| compound | space group | case | method | remark | result |
|---|---|---|---|---|---|
| conversion of adsorbed CHC(CH)O and adsorbed oxygen into adsorbed CHC(C)O and adsorbed OH on Ru(10-15) | - | - | harmonic transition-state theory on optB88-vdW//rev-vdW-DF2 | the same calculation in rev-vdW-DF2 missed its lab check on barriers | 200 °C forward rate constant per site at unit coverages, log10(k/s⁻¹) -3.2; 300 °C forward rate constant per site at unit coverages, log10(k/s⁻¹) -0.4; 400 °C forward rate constant per site at unit coverages, log10(k/s⁻¹) 1.6; log10(k_rev/s⁻¹) at 300 °C, per site at unit coverages 0.9 |
| P-4m2 Si₃Ge doped with 1.5×10²¹ cm⁻³ Al (12.5% of the Ge sites) | - | ordered alloy supercell, periodic charge-neutral doping, pristine r2SCAN lattice constants, SOC not included | r2SCAN meta-GGA | the same calculation in HSE06 missed its lab check | Drude effective mass for an equal density of holes in the rigid bands of the undoped host 0.373 m_0; bare plasma energy for the same number of holes in the rigid bands of the undoped host 2.36 eV |
| zincblende BP | F-43m, no. 216 | Co_B defect, charge state +1, 1 unpaired electron, free-carrier scattering neglected | HSE06 (partly with r²SCAN force constants) + T-matrix and Boltzmann transport | the same calculation in r2SCAN missed its lab check on dopants that give free carriers; leaves out scattering by the defect's spin or reorientation; rough, as its spin state depends on the k-points | threshold defect concentration (10% decrease in lattice thermal conductivity κ_lat, 300 K) 5.7e+17 cm⁻³; threshold defect concentration (50% decrease in lattice thermal conductivity κ_lat, 300 K) 1.1e+19 cm⁻³ |
| the gas-phase reaction HfCp2Cl2 + H2O → HfCpCl2(OH) + CpH | - | - | r²SCAN-D4//PBE0-D3(BJ) | not checked against measurements | reaction enthalpy change, ΔH_rxn (298 K) -0.2 kJ/mol |
| germanium–arsenic neutral-atom pair in isolation | - | lowest state found, V(r)/(Z_1Z_2e²/4πε_0r) | scalar-relativistic r²SCAN | not checked against measurements | interatomic screening function at 2 Å separation -0.000362 |
| an extra Rh atom in amorphous Al2O3 | - | charge +1, mean over cells | HSE06 on r²SCAN geometries | not checked against measurements; a learned potential made the glass; an electronic state is unsure; a lower path may be missing | barrier for 10 Å migration out of its deepest site 2.78 eV |
| initially bare Ir(111), after adsorbing 15.7 S per nm² | - | 0.76 nm² cell | RPBE//r²SCAN+rVV10 | a rebuilt layer, which a real surface needn't reach; r2SCAN+rVV10 missed its lab check on level shifts | Φ 5.25 eV; change in work function from the unmodified surface -0.11 eV |
| Al3 Sc1 | Pm-3m, no. 221 | γ-line for a rigid shift of 1/6[11-2] on the (111) plane, glide-plane interlayer distance 2.43 Å, stretched 3% perpendicular to the slip plane, enthalpy at that constant normal stress | r2SCAN meta-GGA | - | magnitude of the slip vector 1.668 angstrom |
| dicobalt hexacarbonyl tert-butylacetylene adsorbed on hydroxylated monoclinic HfO2(-111), with 2.3 terminal OH and 2.3 bridging OH per nm² | - | adsorbed without dissociation, 0.76/nm² | rev-vdW-DF2//r²SCAN+rVV10 | not checked against measurements | electronic adsorption energy ΔE_ads, exothermic negative -0.87 eV |
| reduced-density amorphous InGaZnO₄ (ρ = 5.24 g cm⁻³) | - | O atom (bonded to 2 In and 2 Zn; to 1 In and 2 Zn without the defect; 3.17 Å from the defect) at an O vacancy (charge +2; the missing O was bonded to 3 In and 1 Zn; nearest metals In at 2.4 Å, In at 2.6 Å, Zn at 2.8 Å, In at 3.2 Å and Zn at 3.3 Å) | LAK on r²SCAN geometries | such values missed their lab check; a learned potential made the glass; includes a lasting rearrangement of the glass | ¹⁷O QCC (C_Q) 1.73 MHz |
| gas-phase dissociative ionization e⁻ + SnCl3(NEt2) → SnCl3⁺ + NEt2 + 2 e⁻ | - | - | ωB97M-V//ωB97X-D3(BJ) | not checked against measurements | 0 K thermochemical threshold energy 11.20 eV |
| bare Rh(111) | - | Mo atom (bonded to 6 F, and to Rh of the surface) of intact adsorbed MoF6, coverage 1.01 per nm² | PBEsol ΔSCF on r²SCAN+rVV10 geometries | not checked against measurements; less sure for a transition metal in a compound | molybdenum 3d5/2 core-electron binding energy shift (ΔCEBE) from Mo bonded to 6 F in gaseous MoF₆, after addition of the work function of the surface without adsorbate -6.98 eV |